Simulation summary

According to rev-vdW-DF2, adsorbed CFO on Mo(110) has a shortest adsorbate-to-substrate O–Mo bond distance of 2.18 Å, a shortest adsorbate-to-substrate C–Mo bond distance of 2.15 Å, an internal O-C bond length of the adsorbate of 1.37 Å and an internal C-F bond length of the adsorbate of 1.36 Å.